Calculated properties

compound & space group & case & theory & remark & surface energy σ [J m⁻²] \\
\hline
Li2B2Se5 & Cmcm & (111) surface & r2SCAN+rVV10 & - & 0.20 \\
Sc$_3$SiTe$_2$ & C2/m & (10-1) slab & r2SCAN+rVV10 & - & 0.72 \\
CePt$_4$B & P6/mmm & (10-12) slab & r2SCAN & - & 1.57 \\
ilmenite-type manganese metastannate & - & (0001) slab & r2SCAN & - & 0.72 \\
PrRh2Zn4 & P42/mnm & (100) surface & r2SCAN & - & 1.24 \\
Ba$_2$YInTe$_5$ & Cmc2$_1$ & (113) slab & r2SCAN+rVV10 & may be polar & 0.54 \\
Bi$_3$SbS$_6$ & P2$_1$/m & (100) slab & r2SCAN & - & 0.13 \\
AcSnO & P4/nmm & (201) slab & r2SCAN & - & 0.63 \\
Sc2Ti3Si4 & P21/c & (11-3) surface & r2SCAN+rVV10 & - & 2.18 \\
Cs$_2$CeO$_3$ & Cmc2$_1$ & (110) slab & r2SCAN & - & 0.27 \\
Ag$_2$HgGeTe$_4$ & I-42m & (105) slab & r2SCAN+rVV10 & perhaps lowered by a distortion & 0.40 \\
TiMnPt$_2$ & P4/mmm & (101) slab & r2SCAN & - & 2.07 \\
MgNiAl$_4$ & Pmma & (001) slab, spin-paired calculation & r2SCAN & - & 1.20 \\
AgAsSe$_3$F$_6$ & C2/m & (111) slab & r2SCAN+rVV10 & - & 0.31 \\
NaSH & P21/m & (110) surface & r2SCAN+rVV10 & - & 0.25 \\
Pd$_5$B & P2$_1$/c & (110) slab & RPBE & - & 1.15 \\
KSnAs & P6$_3$mc & (11-20) slab & r2SCAN+rVV10 & - & 0.62 \\
c-Zr3N4 & I-43d & (321) surface & r2SCAN & - & 1.98 \\
As$_2$SeS$_2$ & R-3m & (01-18) slab & r2SCAN+rVV10 & perhaps lowered by a distortion & 0.22 \\
Lu$_2$Ru$_2$O$_7$ & Fd-3m & (211) slab & r2SCAN & may be polar & 1.81 \\
MgCrTi(PO$_4$)$_3$ & R3c & (11-26) slab & r2SCAN+U & perhaps lowered by a distortion & 0.97 \\
LaPd2Ga2 & P4/nmm & (103) surface & r2SCAN & - & 1.14 \\
NaTa$_3$O$_8$ & Ibam & (011) slab & r2SCAN & - & 1.05 \\
Ge$_2$Te$_2$S & Cmc2$_1$ & (150) slab & r2SCAN+rVV10 & - & 0.28 \\
YCo3Ni2 & P6/mmm & (30-31) surface & r2SCAN & - & 2.05 \\
Mg$_7$Zn$_{16}$BeS$_{24}$ & Pm & (12-1) slab & r2SCAN & - & 0.54 \\
La$_2$Al$_2$Sn & P4/mbm & (100) slab & r2SCAN & - & 0.91 \\
K$_2$Ni$_{12}$As$_7$ & P-6 & (10-10) slab, spin-paired calculation & PBEsol & - & 0.65 \\
AgCuAl2Te2Se2 & C2 & (11-1) surface & r2SCAN+rVV10 & - & 0.52 \\
Zr$_2$As$_3$Se & P-4m2 & (001) slab & r2SCAN & - & 0.65 \\
Al$_{32}$Sb$_{16}$P$_{15}$N & I-4 & (121) slab & r2SCAN & - & 0.88 \\
MgTi$_{11}$B$_{24}$ & R-3m & (12-32) slab & r2SCAN & - & 3.42 \\